Simulation summary

Compound; Space group; System; Theory; Result
Pd4CuAgSn2; P4/nmm; at 4 GPa; r2SCAN; average DOS within approximately ±0.4 eV of the Fermi level 0.371 states/eV per atom
NbIrSi; Pnma; -; HSE06; average DOS within approximately ±0.4 eV of the Fermi level 0.207 states/eV per atom
L10 NiMn; -; in the unit cell of RuMn; PBEsol; "average DOS within approximately ±0.4 eV of the Fermi level 1.107 states/eV per atom; isotropic shear modulus μ (Hill approximation) 73.10 GPa; Hill Young's modulus EH 175.2 GPa; largest local spin magnetic moment μ_spin 3.196 Bohr magnetons; ν (Hill average) 0.199; isotropic aggregate VP 5.018 km s⁻¹"
TaNb3Co4P4; Pm; -; M11-L; average DOS within approximately ±0.4 eV of the Fermi level 0.652 states/eV per atom
Ba4TiRuO8; Cmmm; -; PBEsol; "average DOS within approximately ±0.4 eV of the Fermi level 0.268 states/eV per atom; spin polarization ratio near the Fermi energy -88.90 %; largest local spin magnetic moment μ_spin 1.308 Bohr magnetons"
CO2 (carbon dioxide); Fm-3m; pressure: 6 GPa; mTASK; average DOS within approximately ±0.4 eV of the Fermi level 0.537 states/eV per atom
Sn2CdS3; I4/mmm; I4mm-ordered; r2SCAN; "average DOS within approximately ±0.4 eV of the Fermi level 0.058 states/eV per atom; relative energy vs. I4/mmm ordering -0.002 meV/atom"
Np3Se4; I-43d; -; PBEsol; "average DOS within approximately ±0.4 eV of the Fermi level 2.575 states/eV per atom; spin polarization ratio near the Fermi energy 95.70 %; largest local spin magnetic moment μ_spin 3.766 Bohr magnetons"
AgGe2Te3; C2/c; ε_biax = -1% in the (010) plane; r2SCAN; "average DOS within approximately ±0.4 eV of the Fermi level 0.419 states/eV per atom; total energy per atom referenced to zero strain 1.791 meV/atom; half-trace of the in-plane stress tensor (compression negative) -0.999 GPa"
Lu6As3Sb2Bi; C2/m; -; r2SCAN; average DOS within approximately ±0.4 eV of the Fermi level 0.124 states/eV per atom
Ca2LuNi7P3; I-4m2; -; HSE06; average DOS within approximately ±0.4 eV of the Fermi level 0.314 states/eV per atom
Sn5Ge10Pb; P3m1; -; SG4; average DOS within approximately ±0.4 eV of the Fermi level 0.149 states/eV per atom
LiZrPdTl; P-43m; -; HSE06; average DOS within approximately ±0.4 eV of the Fermi level 0.233 states/eV per atom
Ta6AlGa; P-4m2; -; MS-PBEl; average DOS within approximately ±0.4 eV of the Fermi level 1.129 states/eV per atom
Sr4In2Ag6Sn3Ge5; Fmm2; -; PBEsol; average DOS within approximately ±0.4 eV of the Fermi level 0.275 states/eV per atom
Fe3Ir8; C2/m; [001]–[010] shear strain: +2.25%; r2SCAN; "average DOS within approximately ±0.4 eV of the Fermi level 0.768 states/eV per atom; spin polarization ratio near the Fermi energy 0.38 %; largest local spin magnetic moment μ_spin 3.197 Bohr magnetons"